Simulation summary

HSE12s gives the MoCr(110) surface (Pm3̄m, No. 221) (12.7-Å-thick slab) a calculated bandgap of 0.00 eV.

HISS gives the Sc₃Mo₄(001) surface (I4/mmm, No. 139) (12.6-Å-thick slab) a calculated bandgap of 0.00 eV.

vdW-DF-C09 gives the (100) surface of YRh3P (I4mm) (5.9 Å film) a calculated bandgap of 0.00 eV.

DFT-PBEsol gives the lead polonide(110) surface (Fm3̄m, No. 225) (11.6-Å-thick slab) a calculated bandgap of 0.00 eV.

HSEsol gives the CoIn₂(010) surface (Fddd, No. 70) (7.0-Å-thick slab) a calculated bandgap of 0.00 eV.

DFT-PBEsol gives ordered Hf₀.₂₅Zr₁.₇₅O (Cm, No. 8) a calculated bandgap of 0.00 eV.

DFT-HSE06 gives the (001) surface of CsRb4Br5 (I4/mmm) (17.3 Å film) a calculated bandgap of 5.29 eV.

optB86b-vdW predicts that the Mg₅Rh₄Ga₂(001) surface (P1̄, No. 2) (7.5-Å-thick slab) has a calculated bandgap of 0.00 eV.

PBEsol+DMFT predicts that Cs₂CuMnI₃Cl₃ (Fmm2, No. 42) (remark: doubtful: differences from other cells or methods may come from unequal k-meshes, smearings or other settings) has a calculated bandgap of 0.00 eV.

DFT-HSE06 gives the (100) surface of In2Ga2AlSb5 (I-4m2) (4.4 Å film) a calculated bandgap of 1.45 eV.

DFT-HSE06 gives the (101) surface of SrMnSb2 (P4/nmm) (12.2 Å film) (remark: not the ground state) a calculated bandgap of 0.00 eV.

vdW-DF-cx gives ordered K₀.₅Li₀.₅NbO₃ (R3, No. 146) a calculated bandgap of 2.64 eV.

HISS predicts that Mo₂P₃ (C2/m, No. 12) has a calculated bandgap of 0.00 eV.

DFT-HSE06 gives the WRhPt(010) surface (Imm2, No. 44) (9.7-Å-thick slab) a calculated bandgap of 0.00 eV.

DFT-PBEsol gives Sc₅CN₄ (I4/m, No. 87) a calculated bandgap of 0.00 eV.

BEEF-vdW predicts that Fe₂Co₂Ni (I4mm, No. 107) has a calculated bandgap of 0.00 eV.

DFT-HSE06 gives the NiV₂S₄(001) surface (C2/m, No. 12) (5.2-Å-thick slab) a calculated bandgap of 0.00 eV.

HSE12 predicts that the ordered AlP₀.₂As₀.₂Sb₀.₆(010) surface (Imm2, No. 44) (8.4-Å-thick slab) has a calculated bandgap of 1.41 eV.

v2-sregTM predicts that the (0001) surface of Pt2In3 (P-3m1) (5.5 Å film) has a calculated bandgap of 0.00 eV.

DFT-PBEsol predicts that ordered Ag₂Si₀.₂₅Ge₀.₇₅S₃ (P1, No. 1) has a calculated bandgap of 0.89 eV.

HSE03 predicts that CuAuSn (I4/mmm, No. 139) has a calculated bandgap of 0.00 eV.

DFT-PBEsol predicts that the (11-20) surface of CaAlSiH (P3m1) (8.2 Å film) has a calculated bandgap of 0.37 eV.

DFT-PBEsol gives Co₃Pt₃Ni (R3m, No. 160) a calculated bandgap of 0.00 eV.

DFT (LDA) predicts that Sc3Ga (P63/mmc) has a calculated bandgap of 0.00 eV.

BEEF-vdW gives ZrPdSn (P6₃/mmc, No. 194) a calculated bandgap of 0.00 eV.

DFT-r2SCAN predicts that the dilithium sulfide(112̄0) surface (P6₃/mmc, No. 194) (5.8-Å-thick slab) (remark: doubtful) has a calculated bandgap of 3.57 eV.

HSE03 gives a nanosheet of Mn₂CoO₆ (P3̄1m, No. 162) (1L nanosheet) a calculated bandgap of 2.63 eV.

DFT (LDA) gives the HfNb₃CN₂(010) surface (Imm2, No. 44) (11.1-Å-thick slab) a calculated bandgap of 0.00 eV.

N12-SX gives the LaZnPO(100) surface (P4/nmm, No. 129) (10.0-Å-thick slab) a calculated bandgap of 1.70 eV. Experimentally, bulk LaZnPO (P4/nmm) has a band gap of 1.5 eV (approximate).

DFT-HSE06 gives Pd₅Se₂ (C2/c, No. 15) a calculated bandgap of 0.00 eV.

DFT-HSE06 gives the (11-20) surface of CsRbCd2P2 (P-3m1) (11.0 Å film) a calculated bandgap of 1.41 eV.

HSE12 predicts that Cr₈Ru (I4/mmm, No. 139) has a calculated bandgap of 0.00 eV.